First-principles data

* BaMg2Cu2 (space group #139): PET-MAD-S 1.6 (machine-learned potential) volume per atom 23.5 Å³ per atom
* Ba2BiTaO6 (space group R-3), at 20 GPa: DFT-r2SCAN volume per atom 14.1 Å³ per atom